DFT results

| Crystal | Space group | System | Method | Remark | Energy relative to the ferromagnetic start [meV per Ni atom] |
|---|---|---|---|---|---|
| Ni | Fm-3m | no spin | optB88-vdW | doubtful: it includes the strain energy of another functional's geometry | 52.70 |
| Ni₂LuLaO₆ | Imm2 | AFM, alternating (110) planes | SCAN | doubtful: it includes the strain energy of another functional's geometry | 319.3 |
| Ni₆PtPd | Pmm2 | nonmagnetic calculation | LDA | doubtful: it includes the strain energy of another functional's geometry | 43.61 |
| Ni3SO6 | R3 | no spin | PBE | - | 35.94 |
| PdNi2 | Immm | no spin | PBE | - | 75.84 |
| SnNiLa₂O₆ | P2₁/c | AFM, alternating (001) planes | PBEsol+U | doubtful: it includes the strain energy of another functional's geometry | -6.99 |
| gaspéite (NiCO₃) | - | AFM, alternating (101̄0) planes | PBEsol | doubtful: it includes the strain energy of another functional's geometry | -20.36 |
| Ni₂BaPAs | P4mm | nonmagnetic calculation | WC | doubtful: it includes the strain energy of another functional's geometry | 4.53 |
| PtNi | R3̄m | nonmagnetic calculation | PBE | doubtful: it includes the strain energy of another functional's geometry | 73.46 |
| HfNiO₃ | R3̄ | nonmagnetic calculation | PBE | - | 848.7 |
| Ni2GeO4 | Fd-3m | no spin | PBEsol | - | 562.0 |
| AlNiY₃S₇ | P6₃ | nonmagnetic calculation | r2SCAN | doubtful: it includes the strain energy of another functional's geometry | 643.0 |
| NiCdAg₃Se₄ | P4̄3m | AFM, alternating (110) planes | PBE | doubtful | 13.07 |
| Ni₄Pt₃ | C2/m | nonmagnetic calculation | PBE | - | 56.33 |
| CdNiPd₂ | Pmm2 | nonmagnetic calculation | LDA | - | 4.08 |